| Compound | Symmetry | System | Method | Remark | Result |
|---|---|---|---|---|---|
| MgScIr2Ga2 | - | film, in (11-20) orientation,, film thickness ~9 Å | r²SCAN | doubtful | electronic density of states near the Fermi level (within about 0.2 eV) 0.407 states/eV per atom |
| vacancy-ordered double perovskite Cs2TeBr6 | - | S atom occupying a Br lattice site, sublattice concentration 1/24 | r²SCAN | - | a 11.02 Å; mean nearest-neighbor distance dNN of the dopant site 2.280 Å; ΔV_atom/V_atom -1.291 % |
| Ga3AlAs2Sb2 | Pm, no. 6 | neutral As-on-Sb antisite (next to 4 Ga), relative to the pure elements, supercell of 32 atoms | HSE | doubtful: it includes the strain energy of another functional's geometry | energy of formation -0.5 eV |
| NbVO5 | Pnma, no. 62 | In atom occupying a vanadium lattice site, sublattice concentration 1/4 | GGA-PBEsol | doubtful | M_tot per cell 1.986 μ_B |
| LiYbO2 | - | film, in (001) orientation,, ~7 Å thick, outermost Yb replaced by Fe | HSE06+SOC | 4f moments left out | highest spin moment of any atom 4.164 μ_B; maximum absolute m_orb over all atomic sites 0.019 μ_B |
| ScCu2O4 | C2/c | Lu substituting for Sc, 1 in 4 | GGA-PBEsol | doubtful: it relaxed to a cell whose proportions differ from the given one's by over 8% | ΔE_sub -0.3 eV |
| Sc3HfTiN4 | C2/m | - | GAM | - | calculated bandgap energy 0.0 eV |
| HfCrP | P-62m, no. 189 | - | HSE | - | electronic density of states near the Fermi level (within about 0.4 eV) 0.423 states/eV per atom |